Simulation summary

crystal, space group, case, theory, V/N [Å3/atom]
Ca3SrNb2O9, P-3m1, -, HSE06, 15.0
La2YGa, P4/mmm, -, GGA-PBEsol, 27.2
MgGePAs, I212121, -, LDA, 22.7
magnesium niobium bismuth nitride Mg4NbBiN6, Cm, -, GGA-PBEsol, 13.8
Ag2ZnGeS2Se2, Fmm2, -, HSE12, 23.3
AuPd intermetallic, Pmmn, -, GGA-PBEsol, 15.7
ordered Ge0.375Sn0.625, P-43m, -, GFN1-xTB (tight binding), 29.6
NaLiSrSiO4, I-4, -, LDA, 11.4
calcium zirconium nitride CaZrN2, R-3m, -, AM05, 13.0
Ta4MoW5, P4/mmm, -, HSE06, 16.5
Zn4AsPN6, Cm, -1% biaxial strain in the (010) plane, PBEsol+D3(BJ), 10.6
Hf2SiO, P63/mmc, -, BEEF-vdW, 14.7